Simulation summary

[PBEsol on r²SCAN geometries] an extra Re atom in amorphous Ru80P20, relaxed from the largest voids, mean over sites (remark: the same calculation in r2SCAN missed its lab check; a learned potential made the glass; single hops understate the barrier to diffusion): barrier of the easiest single hop = 1.30 eV
[r²SCAN+rVV10//rev-vdW-DF2] AlH(CH3) adsorbed on Al/Rh-terminated RhAl(110) precovered with 15.8 Al per nm², 1.01 nm² cell (remark: the same calculation in rev-vdW-DF2 missed its lab check on clean surfaces; the surface itself rearranges; an adsorbed state may be short-lived): formation energy (against Al(s) and CH4(g)) = 0.25 eV
[TASK] regular Si-Si bond with added OH near the interface of nitrided SiO2 on Si(001), 1.2 Å into the Si from interface 1 (remark: one site in one model; one charge is only metastable; a lower structure may be missing; its rebonding leaves an atom further out short of a bond; the defect moves or rebonds away from this site; the same calculation in HSE06 missed its lab check): transition level above valence band of Si (+1/0) = 1.09 eV
[r²SCAN+rVV10] HBr/a-Al₂O₃ (coverage 0.9 nm⁻², clean starting surface), 1.11 nm² cell (remark: a rebuilt layer, which a real surface needn't reach; one patch of a glass that a learned potential made): mean Bader charge before the modification (surface O bonded to 1 H of the added atoms) = -1.68 e, mean Bader charge after the modification (surface O bonded to 1 H of the added atoms) = -1.48 e, mean length of the intact back bonds to Al before the modification (surface O bonded to 1 H of the added atoms) = 1.719 Å, mean length of the intact back bonds to Al after the modification (surface O bonded to 1 H of the added atoms) = 1.856 Å
[r²SCAN+rVV10] O-covered Ag(111) at a coverage of 13.9 O atoms/nm², starting from the clean surface, 0.86 nm² cell (remark: a rebuilt layer, which a real surface needn't reach): mean Bader charge before the modification (lifted surface Ag bonded to 2 O of the added atoms) = 0.00 e, mean Bader charge after the modification (lifted surface Ag bonded to 2 O of the added atoms) = 0.51 e, mean length of the intact back bonds to Ag before the modification (lifted surface Ag bonded to 2 O of the added atoms) = 2.881 Å, mean length of the intact back bonds to Ag after the modification (lifted surface Ag bonded to 2 O of the added atoms) = 3.065 Å
[CCSD(T) with measured sublimation enthalpies] WCl₆(g) + 3/2 N₂H₄(g) → W(s) + 3/2 N₂(g) + 6 HCl(g): reaction enthalpy at 298 K = -1.65 eV
[HSE06 on r²SCAN geometries] a-In–Ga–Zn–O with cation ratio In:Ga:Zn = 1:1:2, Zn atom (bonded to 4 O; 3.92 Å from the defect) at an O vacancy (charge +2; the missing O was bonded to 1 In, 1 Ga and 1 Zn; nearest metals In at 2.2 Å, Ga at 2.3 Å, Zn at 2.4 Å, Zn at 3.2 Å and Zn at 3.3 Å) (remark: such values missed their lab check; a learned potential made the glass): quadrupole coupling C_Q of ⁶⁷Zn = 8.4 MHz
[LAK on r²SCAN geometries] amorphous In-Ga oxide (In:Ga = 1:2), In atom (bonded to 5 O at 2.11 to 2.18 Å), defect-free, quenched sample 8 (remark: such values missed their lab check, which had only other elements; a learned potential made the glass): quadrupole coupling C_Q of ¹¹⁵In = 256 MHz